{"compound": "V3Se4S2", "space_group": "P-6m2, #187", "method": "r2SCAN+rVV10", "unscreened plasma frequency [eV]": 0.47, "rms band velocity at the Fermi level [×10⁵ m/s]": 1.56, "ρ0 × λ [×10⁻¹⁶ Ω m²]": 380, "minimum plasma energy ħω_p [eV]": 0.04, "highest plasma frequency ωp in any direction [eV]": 0.57, "ρ0λ along the best axis [×10⁻¹⁶ Ω m²]": 255}
{"compound": "Y3Rh2Al9", "space_group": "Immm, #71", "method": "r2SCAN meta-GGA", "unscreened plasma frequency [eV]": 2.90, "rms band velocity at the Fermi level [×10⁵ m/s]": 4.48, "ρ0 × λ [×10⁻¹⁶ Ω m²]": 29.6, "minimum plasma energy ħω_p [eV]": 2.54, "highest plasma frequency ωp in any direction [eV]": 3.32, "ρ0λ along the best axis [×10⁻¹⁶ Ω m²]": 25.5}
{"compound": "LaY2Bi3", "space_group": "Immm, #71", "method": "r2SCAN+rVV10", "unscreened plasma frequency [eV]": 1.77, "rms band velocity at the Fermi level [×10⁵ m/s]": 6.07, "ρ0 × λ [×10⁻¹⁶ Ω m²]": 96.9, "minimum plasma energy ħω_p [eV]": 1.76, "highest plasma frequency ωp in any direction [eV]": 1.79, "ρ0λ along the best axis [×10⁻¹⁶ Ω m²]": 94.7}
{"compound": "ScHf3C4", "space_group": "P2/c, #13", "method": "r2SCAN meta-GGA", "unscreened plasma frequency [eV]": 4.90, "rms band velocity at the Fermi level [×10⁵ m/s]": 6.46, "ρ0 × λ [×10⁻¹⁶ Ω m²]": 13.7, "minimum plasma energy ħω_p [eV]": 4.84, "highest plasma frequency ωp in any direction [eV]": 5.00, "ρ0λ along the best axis [×10⁻¹⁶ Ω m²]": 13.4}
{"compound": "YNiRuGa2", "space_group": "I-4m2, #119", "method": "r2SCAN meta-GGA", "unscreened plasma frequency [eV]": 4.08, "rms band velocity at the Fermi level [×10⁵ m/s]": 4.60, "ρ0 × λ [×10⁻¹⁶ Ω m²]": 14.2, "minimum plasma energy ħω_p [eV]": 3.80, "highest plasma frequency ωp in any direction [eV]": 4.59, "ρ0λ along the best axis [×10⁻¹⁶ Ω m²]": 11.4}
{"compound": "Pd3InSb8", "space_group": "R-3", "method": "r2SCAN+rVV10", "unscreened plasma frequency [eV]": 3.84, "rms band velocity at the Fermi level [×10⁵ m/s]": 5.45, "ρ0 × λ [×10⁻¹⁶ Ω m²]": 19.2, "minimum plasma energy ħω_p [eV]": 3.78, "highest plasma frequency ωp in any direction [eV]": 3.86, "ρ0λ along the best axis [×10⁻¹⁶ Ω m²]": 19.1}
{"compound": "Mg4Al3", "space_group": "P6/mmm, #191", "method": "r2SCAN meta-GGA", "unscreened plasma frequency [eV]": 7.88, "rms band velocity at the Fermi level [×10⁵ m/s]": 10.7, "ρ0 × λ [×10⁻¹⁶ Ω m²]": 8.78, "minimum plasma energy ħω_p [eV]": 7.24, "highest plasma frequency ωp in any direction [eV]": 8.19, "ρ0λ along the best axis [×10⁻¹⁶ Ω m²]": 8.30}
{"compound": "In5S7", "space_group": "C2/m, #12", "method": "r2SCAN meta-GGA", "unscreened plasma frequency [eV]": 2.20, "rms band velocity at the Fermi level [×10⁵ m/s]": 6.80, "ρ0 × λ [×10⁻¹⁶ Ω m²]": 75.0, "minimum plasma energy ħω_p [eV]": 0.46, "highest plasma frequency ωp in any direction [eV]": 3.50, "ρ0λ along the best axis [×10⁻¹⁶ Ω m²]": 31.1}
{"compound": "Y2IrGa", "space_group": "P4/mmm, #123", "method": "r2SCAN meta-GGA", "unscreened plasma frequency [eV]": 4.89, "rms band velocity at the Fermi level [×10⁵ m/s]": 6.77, "ρ0 × λ [×10⁻¹⁶ Ω m²]": 14.3, "minimum plasma energy ħω_p [eV]": 4.87, "highest plasma frequency ωp in any direction [eV]": 4.93, "ρ0λ along the best axis [×10⁻¹⁶ Ω m²]": 13.6}
{"compound": "La2NiPd3Ga2", "space_group": "P3m1, #156", "method": "r2SCAN meta-GGA", "unscreened plasma frequency [eV]": 4.69, "rms band velocity at the Fermi level [×10⁵ m/s]": 5.62, "ρ0 × λ [×10⁻¹⁶ Ω m²]": 13.4, "minimum plasma energy ħω_p [eV]": 3.20, "highest plasma frequency ωp in any direction [eV]": 5.27, "ρ0λ along the best axis [×10⁻¹⁶ Ω m²]": 11.1}
{"compound": "Ti3CuN", "space_group": "Cmcm", "method": "r2SCAN meta-GGA", "unscreened plasma frequency [eV]": 3.03, "rms band velocity at the Fermi level [×10⁵ m/s]": 2.47, "ρ0 × λ [×10⁻¹⁶ Ω m²]": 14.3, "minimum plasma energy ħω_p [eV]": 2.32, "highest plasma frequency ωp in any direction [eV]": 3.87, "ρ0λ along the best axis [×10⁻¹⁶ Ω m²]": 9.48}
{"compound": "SrPdIn4", "space_group": "Cmcm, #63", "method": "r2SCAN meta-GGA", "unscreened plasma frequency [eV]": 4.97, "rms band velocity at the Fermi level [×10⁵ m/s]": 8.12, "ρ0 × λ [×10⁻¹⁶ Ω m²]": 17.3, "minimum plasma energy ħω_p [eV]": 4.17, "highest plasma frequency ωp in any direction [eV]": 5.77, "ρ0λ along the best axis [×10⁻¹⁶ Ω m²]": 13.1}